First-principles data

Zr6C5 in C2/m, #12 by r2SCAN → average Zr-site bond length (5 nearest neighbors) 2.343 Å